[isotropic Eliashberg theory in PBEsol] scandium lead nitride Sc3PbN (space group #221): superconducting temperature by isotropic Eliashberg theory = 0.8 K